According to r²SCAN, Ta₅GaB₂ in I4/mcm has a mean imaginary dielectric constant ε₂ due to interband transitions at wavelengths of 800 to 2500 nm of 33.

At the r²SCAN level, Ti₃TaCo₂ in P4/mmm shows a mean imaginary dielectric constant ε₂ due to interband transitions at wavelengths of 800 to 2500 nm of 39.

At the r²SCAN level, NiZn₂Al in P6₃/mmc shows a mean imaginary dielectric constant ε₂ due to interband transitions at wavelengths of 800 to 2500 nm of 15.

According to r²SCAN, ordered FeGe₀.₅Si₀.₅ in P4/mmm has a mean imaginary dielectric constant ε₂ due to interband transitions at wavelengths of 800 to 2500 nm of 19.

According to r²SCAN, Pd₂ZrSi in Cmcm has a mean imaginary dielectric constant ε₂ due to interband transitions at wavelengths of 800 to 2500 nm of 26.

According to r²SCAN, RuIrZn in I4mm has a mean imaginary dielectric constant ε₂ due to interband transitions at wavelengths of 800 to 2500 nm of 50.

At the r²SCAN level, Hf3TaC4 in R-3m shows a mean imaginary dielectric constant ε₂ due to interband transitions at wavelengths of 800 to 2500 nm of 13.

According to r²SCAN, CoInAs in Pmn2₁ has a mean imaginary dielectric constant ε₂ due to interband transitions at wavelengths of 800 to 2500 nm of 22.

According to r²SCAN, La3Ni3Bi in P63/m has a mean imaginary dielectric constant ε₂ due to interband transitions at wavelengths of 800 to 2500 nm of 27.

According to r²SCAN, ScMgCu₄Zn₂ in P4/mmm has a mean imaginary dielectric constant ε₂ due to interband transitions at wavelengths of 800 to 2500 nm of 39.

At the r²SCAN level, Hf₂TiZn in P4/mmm shows a mean imaginary dielectric constant ε₂ due to interband transitions at wavelengths of 800 to 2500 nm of 34.

At the r²SCAN level, Hf₃Pd₇ in C2/m shows a mean imaginary dielectric constant ε₂ due to interband transitions at wavelengths of 800 to 2500 nm of 27.

At the r²SCAN level, Ag8In2Al in C2/m shows a mean imaginary dielectric constant ε₂ due to interband transitions at wavelengths of 800 to 2500 nm of 35.

According to r²SCAN, TaZnGa in Amm2 has a mean imaginary dielectric constant ε₂ due to interband transitions at wavelengths of 800 to 2500 nm of 35.

According to r²SCAN, Ta₂NbFe₃ in P4/mmm has a mean imaginary dielectric constant ε₂ due to interband transitions at wavelengths of 800 to 2500 nm of 30.

At the r²SCAN level, YFeIr in Imma shows a mean imaginary dielectric constant ε₂ due to interband transitions at wavelengths of 800 to 2500 nm of 37.

According to r²SCAN, Zr₂PdAl₆ in P3̄m1 has a mean imaginary dielectric constant ε₂ due to interband transitions at wavelengths of 800 to 2500 nm of 43.

At the r2SCAN+rVV10 level, Ba₃IrCl₂ in C2/m shows a mean imaginary dielectric constant ε₂ due to interband transitions at wavelengths of 800 to 2500 nm of 2.6.

At the r²SCAN level, HfTaSi in I4/mmm shows a mean imaginary dielectric constant ε₂ due to interband transitions at wavelengths of 800 to 2500 nm of 31.

At the r²SCAN level, Ta₃MoMn₂ in P4/mmm shows a mean imaginary dielectric constant ε₂ due to interband transitions at wavelengths of 800 to 2500 nm of 27.

At the r²SCAN level, CaMg₂Ag in P4/nmm shows a mean imaginary dielectric constant ε₂ due to interband transitions at wavelengths of 800 to 2500 nm of 34.

At the r²SCAN level, Sr₃ZnAl₄ in Pmmn shows a mean imaginary dielectric constant ε₂ due to interband transitions at wavelengths of 800 to 2500 nm of 22.

According to r²SCAN, Pd₂RhSb in P4/mmm has a mean imaginary dielectric constant ε₂ due to interband transitions at wavelengths of 800 to 2500 nm of 45.

At the r²SCAN level, Ti₄Ru₃Ir in Pmmm shows a mean imaginary dielectric constant ε₂ due to interband transitions at wavelengths of 800 to 2500 nm of 25.

According to r²SCAN, MoCr4Ir in F-43m has a mean imaginary dielectric constant ε₂ due to interband transitions at wavelengths of 800 to 2500 nm of 71.

At the r²SCAN level, Pd₈Sn₂Te in I4/mmm shows a mean imaginary dielectric constant ε₂ due to interband transitions at wavelengths of 800 to 2500 nm of 40.

According to r²SCAN, LuNiSi₃ in Cmmm has a mean imaginary dielectric constant ε₂ due to interband transitions at wavelengths of 800 to 2500 nm of 21.

According to r²SCAN, ScMgHf₂N in P4/mmm has a mean imaginary dielectric constant ε₂ due to interband transitions at wavelengths of 800 to 2500 nm of 16.

At the r²SCAN level, MoPd₂Cu in P4/mmm shows a mean imaginary dielectric constant ε₂ due to interband transitions at wavelengths of 800 to 2500 nm of 46.

At the r²SCAN level, V4AuC2As in P-6m2 shows a mean imaginary dielectric constant ε₂ due to interband transitions at wavelengths of 800 to 2500 nm of 49.

According to r²SCAN, V₃Ru₅ in Pbam has a mean imaginary dielectric constant ε₂ due to interband transitions at wavelengths of 800 to 2500 nm of 52.

At the r²SCAN level, NbP in P6̄m2 shows a mean imaginary dielectric constant ε₂ due to interband transitions at wavelengths of 800 to 2500 nm of 20.